[PBEsol+D3] MgHgZn3S5 in R3m, rhombohedral (remark: doubtful: it includes the strain energy of another functional's geometry): formation energy = -0.85 eV/atom
[DFT (PBEsol)] BaMgPd2Ag2 in P-3m1, trigonal: formation energy = -0.27 eV/atom
[r²SCAN+SOC] InGa4P2Sb3 in R3m, rhombohedral (remark: doubtful: it includes the strain energy of another functional's geometry): formation energy = -0.27 eV/atom
[DFT (PBEsol)] Be2Si2PAs3 in C2, monoclinic: formation energy = -0.25 eV/atom